First-principles data

- BaFeF5 (P2_1/c, No. 14): r²SCAN+U and HSE06 position of the strongest infrared absorption band 501 cm-1, highest infrared intensity among the vibrational modes 204 km/mol, ΣI_IR 2037 km/mol, highest longitudinal-optic (LO) polar mode frequency 591 cm-1